Calculated properties

[HSE06//r2SCAN+rVV10] 4H-SiC(0001) surface with every top Si atom bearing one H, once 3.1 HCl/nm² have been adsorbed, removal of one surface atom as SiCl(g), in-plane supercell area: 0.98 nm2 (remark: not checked against measurements; a rebuilt layer, which a real surface needn't reach; an upper bound; on the hexagonally stacked one of this polytype's two terraces): removal energy at the easiest site found, with any ligands taken from the surface = 8.65 eV
[r2SCAN with a full core hole] amorphous In-Ga-O with In:Ga = 1:1, O atom (neighbours In at 2.01 Å (which has 5 O), In at 2.04 Å (5 O), In at 2.22 Å (6 O)), defect-free quenched configuration #7, spectral broadening 1 eV, measured ZnO peak used as the energy calibration standard (remark: such values missed their lab check; a learned potential made the glass): E_onset (O K-edge, σ = 0.25 Mb) = 530.85 eV, O K-edge XAS centroid (528–548 eV) = 538.55 eV, photon energy of the 1st of 4 absorption maxima at the oxygen K edge = 532.5 eV, position of the 2nd of 4 oxygen K-edge absorption peaks = 537.0 eV, energy position of peak 3 of 4 in the O K-edge absorption spectrum = 538.8 eV, energy position of peak 4 of 4 in the O K-edge X-ray absorption near-edge structure = 544.6 eV
[DFT-PBEsol] amorphous InGaZnO4 with 6.9 OH/nm², band of the O-H stretch of OH bonded to Ga (one mode per cell) at the reacting site before the step O-AlCl2* + H2O → O-AlCl(OH)* + HCl (earlier: AlCl3 monomer binds at O-H and loses Cl as HCl), slab model with a cell area of 1.2 nm² (remark: not checked against measurements; one small patch, and a learned potential made the glass; rough, from few k-points): absolute IR intensity A per cell (E ∥ surface, both directions summed) = 57 km/mol
[r2SCAN with HSE06 band edges] Al3YN4 [Cm], palladium dopant on an aluminum site (Pd_Al), ordered-alloy cell, site 2a, N coordination number 4, mean distance to these N atoms 1.95 Å, with elemental reference states as the atomic chemical potentials (remark: not checked against measurements): formation energy ΔEf with the Fermi level at the center of the bandgap = 5.92 eV, lowest-formation-energy charge state at midgap = 0.00 e
[DFT (r2SCAN)] VN [P-6m2], nickel dopant on a vanadium site (Ni_V): partial charge on nickel from Bader analysis = 0.57 e, local magnetic moment on Ni = 0 Bohr magnetons, relaxation volume = 0.1 Å^3, d_min(Ni-N) = 2.06 Å, d_min(Ni-V) = 2.50 Å
[r2SCAN ΔSCF on r2SCAN+rVV10 geometries] (001)-oriented monoclinic HfO2 after surface hydroxylation (7.6 × 10¹⁴ OH/cm² in bridging sites), surface O atom (bonded to H and 2 Hf, and to Al of the adsorbate; 0.1 Å above the adsorbate-free surface's top heavy atom; one of 2 alike) beside reacted AlCl3 (split into AlCl2 (on Hf and O) and Cl (on Hf)), adsorbed at an areal density of 0.95/nm² (remark: its lab check passed, but had no case like this; other products may be lower): EB(O 1s) (adsorbate-free surface E_vac = 0, calibrated to one experimental line) = 537.44 eV, ΔEB(O 1s) relative to the substrate line = 2.14 eV, O 1s BE shift from the substrate line (initial-state part only) = 0.93 eV, final-state contribution to the O 1s core-level shift relative to the substrate peak = 1.21 eV
[DFT (r2SCAN)] amorphous mixed oxide of indium, gallium and zinc in the atomic proportions 2:1:1, In atom (bonded to 6 O; 3.36 Å from the defect) at an O vacancy holding one H (charge -1; as H on metal; the missing O was bonded to 2 In and 1 Ga; nearest metals In at 2.0 Å, In at 2.1 Å, Ga at 2.1 Å, Zn at 2.7 Å and Zn at 3.2 Å) (remark: not checked against measurements; a learned potential made the glass; it may ionize in a larger cell; metals trap two of the electrons, and in HSE06 such forms are almost never as stable as charge +1; without the cell's charged background, about 0.2 eV higher per unit of positive charge; with the core hole its sign may differ): initial-state indium 1s core-electron binding energy minus its mean value in the film without defects = 0.28 eV, initial-state chemical shift of the In 1s XPS binding energy from the same atom's defect-free value = 0.09 eV
[ωB97M-V/SMD//B3LYP-D4 with no outer waters] uncharged aqueous species [CuF3(H2O)3], geometry: octahedral, multiplicity: 3: WBO(Cu–F) = 0.34, Wiberg bond index for Cu–O(aqua) = 0.17